We ran DFT-r2SCAN on MgTi2O5 in C2/m and found that its heat of formation is -3.16 eV per atom. In experiments on MgTi2O5 (Cmcm), the formation enthalpy is -2509.3 kJ/mol (298 K, solution calorimetry). When Y4Be4(BO4)[B3O8(OH)2](OH)6 in P1 is calculated with r2SCAN+rVV10, the heat of formation is -2.60 eV per atom. We ran DFT-r2SCAN on Pt2IrO6 in Pmma (non-spin-polarized) and found that its heat of formation is -0.71 eV per atom. We ran DFT-r2SCAN on NiB3 in Pm-3 and found that its heat of formation is -0.10 eV per atom. When Cu2ZnRuO4 in C2/c is calculated with DFT-r2SCAN, the heat of formation is -1.00 eV per atom. When ZnAlN in Pm is calculated with DFT-r2SCAN, the heat of formation is -1.03 eV per atom. We ran DFT-r2SCAN on Sr3(AsO4)2 in R-3m and found that its heat of formation is -2.52 eV per atom. Experimentally, it has a formation enthalpy of -3317.1 kJ/mol (298 K). We ran DFT-r2SCAN on Ni3Si2 in Cmcm and found that its heat of formation is -0.50 eV per atom. Measurements on Ni3Si2 (Cmc21) find a formation enthalpy of -232.3 kJ/mol (298 K). We ran DFT-r2SCAN on Ca5CAs2 in P2_1/c and found that its heat of formation is -0.87 eV per atom. When Y3Ga8 in C2/m (non-spin-polarized) is calculated with DFT-r2SCAN, the heat of formation is -0.62 eV per atom. We ran r2SCAN+rVV10 on alpha-ZrSb2 and found that its heat of formation is -0.66 eV per atom. We ran r2SCAN+U on MnScVO5 in C2/c and found that its heat of formation is -2.79 eV per atom. When Mo3S7 in C2 is calculated with r2SCAN+rVV10, the heat of formation is -0.88 eV per atom. We ran DFT-r2SCAN on K2Li2Ti3Te6 in R-3m and found that its heat of formation is -0.99 eV per atom. When AuNbSe4 in C2/m is calculated with r2SCAN+rVV10, the heat of formation is -0.44 eV per atom. We ran DFT-r2SCAN on Co4Ga in I4/m and found that its heat of formation is -0.03 eV per atom. We ran DFT-r2SCAN on Co3ZnGa3 in Pmmm and found that its heat of formation is -0.15 eV per atom. We ran DFT-r2SCAN on CoPdGe2 in P2_1/m and found that its heat of formation is -0.24 eV per atom. When CoPb in P-3 is calculated with DFT-r2SCAN, the heat of formation is 0.13 eV per atom. We ran r2SCAN+U on Mn2MoO6 in P-1 and found that its heat of formation is -1.97 eV per atom. We ran r2SCAN+rVV10 on ScIn3Se6 in P-31m and found that its heat of formation is -0.97 eV per atom. When rock-salt ThN in Fm-3m is calculated with DFT-r2SCAN, the heat of formation is -1.73 eV per atom. When ThN (Fm-3m) is measured, the formation enthalpy is -93.5 kcal/mol (single crystal, 298 K). When MnSi2 in I4/mmm is calculated with r2SCAN+rVV10, the heat of formation is -0.24 eV per atom. When Lu2ZnO4 in P-3m1 is calculated with DFT-r2SCAN, the heat of formation is -3.10 eV per atom. We ran DFT-r2SCAN on Al6O8(O2) in C2/m and found that its heat of formation is -3.03 eV per atom. We ran DFT-r2SCAN on chalcopyrite BeSiAs2 and found that its heat of formation is -0.30 eV per atom. We ran DFT-r2SCAN on Zn2Ga3Ge5 in P-3m1 and found that its heat of formation is 0.05 eV per atom. When Bi2SiSe5 in P-1 is calculated with r2SCAN+rVV10, the heat of formation is -0.37 eV per atom. When Ga2B3 in P-3 is calculated with DFT-r2SCAN, the heat of formation is 0.22 eV per atom. When Ga2Sn3O9 in R-3c (non-spin-polarized) is calculated with r2SCAN+rVV10, the heat of formation is -1.96 eV per atom. When BaLaMgF7 in P21/c (no spin) is calculated with r2SCAN+U, the heat of formation is -4.19 eV per atom. We ran DFT-r2SCAN on MgHfO3 in R-3 and found that its heat of formation is -3.41 eV per atom.